crystal & space group & functional & remark & enthalpy of formation [eV per atom] \\
\hline
C$_4$H$_5$N$_3$Se$_5$ & #2 & HSE06+D3(BJ) & doubtful: it includes the strain energy of another functional's geometry & 0.19 \\